DFT results

Q: What does DFT (r2SCAN) give for the (001) surface of TiNb5Mo6 in Immm (13.5 Å thick layer)?
A: The mean nearest-neighbour distance is 2.729 Å, the geometric slab thickness excluding atomic radii is 11.26 Å and the closest atom–atom distance is 2.684 Å.

Q: What does DFT (PBEsol) give for the (0001) surface of TiCo3 in P63/mmc (10.3 Å thick layer)?
A: The mean nearest-neighbour distance is 2.443 Å, the geometric slab thickness excluding atomic radii is 8.219 Å and the closest atom–atom distance is 2.405 Å.

Q: What does DFT (PBEsol) give for a (001) film of Ni2AuCu8 (about 11 Å thick (on the ordered crystal's own axes), with Li for the outermost Cu)?
A: The mean nearest-neighbour distance is 2.454 Å, the separation of the outermost nuclei along the surface normal is 10.94 Å and the nearest-neighbor distance between a substituted site and the rest of the film is 2.639 Å.

Q: What does DFT (r2SCAN) give for the (11-20) surface of SrScPt2Ga2 in P-3m1 (8.8 Å thick layer)?
A: The mean nearest-neighbour distance is 2.667 Å, the geometric slab thickness excluding atomic radii is 6.809 Å and the closest atom–atom distance is 2.464 Å.

Q: What does DFT (r2SCAN) give for the (010) surface of Sc2AgGa2 in C2/m (4.2 Å film)?
A: The mean nearest-neighbour distance is 2.667 Å, the geometric slab thickness excluding atomic radii is 2.545 Å and the closest atom–atom distance is 2.548 Å.

Task: estimate the DFT (r2SCAN) result for YbPd2Pt in P4/mmm (remark: doubtful).
Answer: mean nearest-neighbour distance 2.871 Å, mean bond length at the Pt site for 12-fold coordination 2.881 Å and mean bond length at the Pd site for 12-fold coordination 2.881 Å

Q: What does hybrid DFT (HSE06) give for the (11-20) surface of Y2CF2 in P-3m1 (9.1 Å thick layer)?
A: The mean nearest-neighbour distance is 2.313 Å, the geometric slab thickness excluding atomic radii is 7.399 Å and the closest atom–atom distance is 2.216 Å.

Q: What does DFT (r2SCAN) give for the (001) surface of Nb10Mo in C2/m (18.5 Å film)?
A: The mean nearest-neighbour distance is 2.741 Å, the geometric slab thickness excluding atomic radii is 17.39 Å and the closest atom–atom distance is 2.531 Å.